First-principles data

a single Ru adatom at the triangular-microfacet B-type step edge of Ru(0001), Mg-substituted at every third edge site was studied in GGA-PBEsol (remark: the same calculation in r2SCAN+rVV10 missed its lab check on barriers; the adatom is metastable, as it's lower once it enters or rearranges the surface; functionals disagree on its spin; the added element's arrangement is assumed), where its hop barrier on the terrace at the top of the step equals 0.792 eV, its activation energy for adatom hopping along the foot of the step equals 1.249 eV, its energy barrier for an adatom at the upper step edge to hop down to the lower terrace equals 0.968 eV, its ESB for a descending hop (descent transition state relative to terrace transition state) equals 0.344 eV, its exchange barrier for interlayer transport down the step, measured from the upper-edge site equals 0.571 eV and its ESB for descent by exchange (descent transition state relative to terrace transition state) equals -0.053 eV.

Within GGA-PBEsol, a single Rh adatom at a B step (with a triangular microfacet), with Ta in every second site of its edge, of Rh(111) (remark: the same calculation in r2SCAN+rVV10 missed its lab check on barriers; the added element's arrangement is assumed) is found to have a hop barrier on the terrace at the top of the step of 0.232 eV, an activation energy for adatom hopping along the foot of the step of 0.820 eV, an energy barrier for an adatom at the upper step edge to hop down to the lower terrace of 0.525 eV, an ESB for a descending hop (descent transition state relative to terrace transition state) of -0.177 eV, an exchange barrier for interlayer transport down the step, measured from the upper-edge site of 0.173 eV and an ESB for descent by exchange (descent transition state relative to terrace transition state) of -0.529 eV.

a single Cu adatom at an Bi-substituted A-type step of Cu(111), with every second edge atom replaced by Bi was studied in GGA-PBEsol (remark: the same calculation in r2SCAN+rVV10 missed its lab check on barriers; the adatom is metastable, as it's lower once it enters or rearranges the surface; the added element's arrangement is assumed), where its hop barrier on the terrace at the top of the step equals 0.071 eV, its activation energy for adatom hopping along the foot of the step equals 0.262 eV, its energy barrier for an adatom at the upper step edge to hop down to the lower terrace equals 0.861 eV, its ESB for a descending hop (descent transition state relative to terrace transition state) equals 0.789 eV, its exchange barrier for interlayer transport down the step, measured from the upper-edge site equals 0.407 eV and its ESB for descent by exchange (descent transition state relative to terrace transition state) equals 0.336 eV.

a single Mo adatom at an A step (with a square microfacet) of Ir(111) was studied in RPBE (remark: the same calculation in r2SCAN+rVV10 missed its lab check on barriers), where its hop barrier on the terrace at the top of the step equals 0.567 eV, its activation energy for adatom hopping along the foot of the step equals 1.179 eV, its energy barrier for an adatom at the upper step edge to hop down to the lower terrace equals 0.898 eV, its ESB for a descending hop (descent transition state relative to terrace transition state) equals 0.207 eV, its exchange barrier for interlayer transport down the step, measured from the upper-edge site equals 0.576 eV and its ESB for descent by exchange (descent transition state relative to terrace transition state) equals -0.115 eV.